First-principles data

formula	case	theory	remark	result
otherwise H-passivated Si(001)-2×1 surface	reaction H2O(g) → OH* + H* (dissociative adsorption) at the two atoms of one dimer (bare Si and bare Si), 2.36 nm² simulation cell	transition-state theory on HSE06-D3(BJ)//r2SCAN+rVV10 with a ωB97M-V cluster correction	r2SCAN+rVV10 missed its lab check on barriers	log10 of the rate in s⁻¹ per unoccupied site for gas-phase reactant at 1 Torr crossing the barrier at 800 °C 4.6; log10 of the rate in s⁻¹ per unoccupied site for gas-phase reactant at 1 Torr crossing the barrier at 1000 °C 4.3; base-10 logarithm of the rate constant (s⁻¹) at 400 °C, with the adsorbed state as the initial state 10.6; base-10 logarithm of the rate constant (s⁻¹) at 600 °C, with the adsorbed state as the initial state 11.0; base-10 logarithm of the rate constant (s⁻¹) at 800 °C, with the adsorbed state as the initial state 11.3; base-10 logarithm of the rate constant (s⁻¹) at 1000 °C, with the adsorbed state as the initial state 11.5
silanol-terminated SiO2(101) in the α-cristobalite structure, α_OH = 4.9 OH/nm² (single silanols only)	reaction O-SiMe2(NMe2)* + H → O-SiMe2(NMeCH2)* + H2 (hydrogen abstraction by a radical; following O-H* + SiMe2(NMe2)2 → O-SiMe2(NMe2)* + HNMe2; the grafted Si is bonded to one O of the surface), 1.63 nm² simulation cell	transition-state theory on ωB97M-V//r2SCAN+rVV10 with a CCSD(T) cluster correction	not checked against measurements	log10 of the rate in s⁻¹ per unoccupied site for gas-phase reactant at 1 Torr crossing the barrier at 100 °C 1.5; log10 of the rate in s⁻¹ per unoccupied site for gas-phase reactant at 1 Torr crossing the barrier at 200 °C 2.3; log10 of the rate in s⁻¹ per unoccupied site for gas-phase reactant at 1 Torr crossing the barrier at 300 °C 2.8; log10 of the rate in s⁻¹ per unoccupied site for gas-phase reactant at 1 Torr crossing the barrier at 400 °C 3.2